When In2SeS (Pmn2_1, No. 31) (at 6 GPa) is calculated with GLLB-SC, the hole mass (harmonic mean over directions) is 0.244 m_e.
We ran DFT-PBEsol on Cs2Sn2Cl3Br3 (P-4m2) and found that its hole mass (harmonic mean over directions) is 0.039 m_e.
We ran DFT-PBE on Al2GaInO6 (R3, No. 146) (-2.4% biaxial strain in the (0001) plane) (remark: doubtful) and found that its hole mass (harmonic mean over directions) is 2.703 m_e.
When Sn2HfBa3O9 (P4/mmm, No. 123) is calculated with DFT-PBE (remark: doubtful), the hole mass (harmonic mean over directions) is 1.852 m_e.
We ran DFT-PBE on a two-dimensional crystal of NiI2 and found that its hole mass (harmonic mean over directions) is 0.533 m_e and its largest spin moment on one atom is 1.267 μB.
We ran DFT (LDA) on cubic BaZrO3 (Pm-3m) (remark: doubtful) and found that its hole mass (harmonic mean over directions) is 1.176 m_e.
When rock-salt BaO (Fm-3m, No. 225) is calculated with PBE+D3, the hole mass (harmonic mean over directions) is 1.031 m_e, the shear modulus (Hill average) is 37.68 GPa, the Young's modulus (Hill average) is 96.07 GPa, the elastic constant C11 is 127.4 GPa and the elastic constant C12 is 42.92 GPa. Experiment gives it a shear modulus of 36 GPa (298 K), a C11 of 121 GPa (rocksalt) and a C12 of 50.03 GPa (rock salt, 298 K).
We ran PBEsol+SOC on Sn3TiS8 (R-3m, No. 166) and found that its hole mass (harmonic mean over directions) is 1.275 m_e.
We ran DFT-PBEsol on Al3Sc2CuO8 (P1, No. 1) (remark: doubtful) and found that its hole mass (harmonic mean over directions) is 6.329 m_e.
When GeSi2N4 (Cc, No. 9) (-0.75% biaxial strain in the (001) plane) is calculated with mBJ (remark: doubtful), the hole mass (harmonic mean over directions) is 1.481 m_e.
We ran DFT-PBEsol on cubic BiLi3 (-2.25% uniaxial strain along [111], other dimensions held) and found that its hole mass (harmonic mean over directions) is 0.186 m_e, its energy relative to the unstrained cell is 3.097 meV/atom and its uniaxial stress, positive in tension is -2.175 GPa.
When GeSi5C6 (P3m1) is calculated with DFT-PBEsol, the hole mass (harmonic mean over directions) is 0.613 m_e.
We ran DFT-PBEsol on GaAlSc2N4 (P3m1, No. 156) (-2.4% uniaxial strain along [1-100]) (remark: doubtful) and found that its hole mass (harmonic mean over directions) is 5.069 m_e.
When SbPO5 (C2/c, No. 15) (+1.2% shear strain between [010] and [100]) is calculated with optB88-vdW, the hole mass (harmonic mean over directions) is 3.563 m_e.
We ran r2SCAN+rVV10 on MnSbS3 (R-3, No. 148) (-1.6% biaxial strain in the (0001) plane) and found that its hole mass (harmonic mean over directions) is 1.803 m_e and its largest spin moment on one atom is 2.941 μB.
We ran DFT-PBE on AlSc3N4 (Cmmm, No. 65) (remark: doubtful: the gap is so narrow that the bands may be inverted) and found that its hole mass (harmonic mean over directions) is 0.315 m_e.